Computed values

We ran r²SCAN on intermetallic Sr2PdAg3Ga4 (space group P-4m2) (remark: metallic, and in good metals electrons carry most of the heat) and found that its Pugh's ratio B/G is 3.47, its longitudinal speed of sound is 3.61 km/s, its shear wave velocity is 1.65 km/s, its mean acoustic wave velocity is 1.86 km/s, its Debye temperature is 199 K and its minimum lattice thermal conductivity is 0.50 W/m·K.

When C9H11Cu2N15 (space group P-1) is calculated with r2SCAN+rVV10, the Pugh's ratio B/G is 2.58, the longitudinal speed of sound is 3.93 km/s, the shear wave velocity is 1.98 km/s, the mean acoustic wave velocity is 2.22 km/s, the Debye temperature is 304 K and the minimum lattice thermal conductivity is 0.92 W/m·K.

We ran r²SCAN on Sr2MgSbO6 (space group Fm-3m) (remark: metallic, and in good metals electrons carry most of the heat) and found that its Pugh's ratio B/G is 1.87, its longitudinal speed of sound is 6.44 km/s, its shear wave velocity is 3.60 km/s, its mean acoustic wave velocity is 4.01 km/s, its Debye temperature is 511 K and its minimum lattice thermal conductivity is 1.4 W/m·K.

We ran r²SCAN on Y3PtAg2 (space group P-3m1) (remark: metallic, and in good metals electrons carry most of the heat) and found that its Pugh's ratio B/G is 2.64, its longitudinal speed of sound is 3.99 km/s, its shear wave velocity is 2.00 km/s, its mean acoustic wave velocity is 2.25 km/s, its Debye temperature is 236 K and its minimum lattice thermal conductivity is 0.55 W/m·K.

We ran r²SCAN on Ti3Rh2Ga3 (space group P-62m) (remark: metallic, and in good metals electrons carry most of the heat) and found that its Pugh's ratio B/G is 2.27, its longitudinal speed of sound is 5.65 km/s, its shear wave velocity is 2.98 km/s, its mean acoustic wave velocity is 3.33 km/s, its Debye temperature is 397 K and its minimum lattice thermal conductivity is 1.0 W/m·K.

We ran r2SCAN+rVV10 on PdSnS3 (space group C2/m) and found that its Pugh's ratio B/G is 2.14, its longitudinal speed of sound is 3.21 km/s, its shear wave velocity is 1.72 km/s, its mean acoustic wave velocity is 1.93 km/s, its Debye temperature is 201 K and its minimum lattice thermal conductivity is 0.45 W/m·K.

When Ir4Ga8B (iridium gallium boride) (space group I41/acd) is calculated with r²SCAN (remark: metallic, and in good metals electrons carry most of the heat), the Pugh's ratio B/G is 2.16, the longitudinal speed of sound is 5.05 km/s, the shear wave velocity is 2.70 km/s, the mean acoustic wave velocity is 3.02 km/s, the Debye temperature is 366 K and the minimum lattice thermal conductivity is 0.97 W/m·K.

When PrFeSi2 (space group Cmcm) is calculated with r²SCAN (remark: metallic, and in good metals electrons carry most of the heat), the Pugh's ratio B/G is 1.45, the longitudinal speed of sound is 5.81 km/s, the shear wave velocity is 3.48 km/s, the mean acoustic wave velocity is 3.85 km/s, the Debye temperature is 437 K and the minimum lattice thermal conductivity is 1.0 W/m·K.

When intermetallic Hf2Rh (space group Fd-3m) is calculated with r²SCAN (remark: metallic, and in good metals electrons carry most of the heat), the Pugh's ratio B/G is 2.98, the longitudinal speed of sound is 4.10 km/s, the shear wave velocity is 1.97 km/s, the mean acoustic wave velocity is 2.22 km/s, the Debye temperature is 246 K and the minimum lattice thermal conductivity is 0.62 W/m·K. In experiments on it, the Debye temperature is 178 K (Ti2Ni type, calorimetric, annealed 2 h at 1300 °C, low-temperature specific heat).

When intermetallic TaNi5Cu2 (space group I4/mmm) is calculated with r²SCAN (remark: metallic, and in good metals electrons carry most of the heat), the Pugh's ratio B/G is 2.43, the longitudinal speed of sound is 5.50 km/s, the shear wave velocity is 2.84 km/s, the mean acoustic wave velocity is 3.18 km/s, the Debye temperature is 419 K and the minimum lattice thermal conductivity is 1.2 W/m·K.

When C18H12Dy2O14 (space group P-1) is calculated with r2SCAN+rVV10, the Pugh's ratio B/G is 2.55, the longitudinal speed of sound is 4.48 km/s, the shear wave velocity is 2.27 km/s, the mean acoustic wave velocity is 2.55 km/s, the Debye temperature is 345 K and the minimum lattice thermal conductivity is 1.0 W/m·K.

When Mo2Mn3Si (molybdenum manganese silicide) (space group R-3m) is calculated with r²SCAN (remark: metallic, and in good metals electrons carry most of the heat), the Pugh's ratio B/G is 1.36, the longitudinal speed of sound is 6.47 km/s, the shear wave velocity is 3.95 km/s, the mean acoustic wave velocity is 4.36 km/s, the Debye temperature is 550 K and the minimum lattice thermal conductivity is 1.4 W/m·K.

When intermetallic Hf2Be17 (space group R-3m) is calculated with r²SCAN (remark: metallic, and in good metals electrons carry most of the heat), the Pugh's ratio B/G is 0.85, the longitudinal speed of sound is 8.42 km/s, the shear wave velocity is 5.70 km/s, the mean acoustic wave velocity is 6.22 km/s, the Debye temperature is 882 K and the minimum lattice thermal conductivity is 2.5 W/m·K.

We ran r²SCAN on Zn3BeSe4 (space group P-43m) and found that its Pugh's ratio B/G is 1.97, its longitudinal speed of sound is 4.75 km/s, its shear wave velocity is 2.62 km/s, its mean acoustic wave velocity is 2.91 km/s, its Debye temperature is 313 K and its minimum lattice thermal conductivity is 0.72 W/m·K.

When titanium monotelluride (TiTe) (space group P63/mmc) is calculated with r²SCAN (remark: metallic, and in good metals electrons carry most of the heat), the Pugh's ratio B/G is 1.31, the longitudinal speed of sound is 4.35 km/s, the shear wave velocity is 2.67 km/s, the mean acoustic wave velocity is 2.95 km/s, the Debye temperature is 308 K and the minimum lattice thermal conductivity is 0.66 W/m·K.

We ran r2SCAN+rVV10 on Rb2CaMgSb2 (rubidium calcium magnesium antimonide) (space group P-4m2) and found that its Pugh's ratio B/G is 1.88, its longitudinal speed of sound is 3.28 km/s, its shear wave velocity is 1.83 km/s, its mean acoustic wave velocity is 2.04 km/s, its Debye temperature is 183 K and its minimum lattice thermal conductivity is 0.35 W/m·K.